Computed values

With GGA-PBEsol, we obtain for Mg substituting for V in Y2V2O7 [Fd-3m] (1 in 8) a density of states N(E) averaged over approximately E$_{F}$ ± 0.4 eV of 0.364 states/eV per atom, a spin polarization near the Fermi level of 90.91 %, a net spin magnetic moment per cell of 5 μ_B and a maximum atom-resolved spin moment of 0.644 μ_B.